When MgGa2Se4 [I-4] is calculated with r²SCAN and r²SCAN+rVV10, the max. EO coefficient rij is 3.45 pm/V, the (n³r)_max is 49.6 pm/V and the maximum electro-optic figure of merit n³r/ε (ε along the field) is 5.77 pm/V.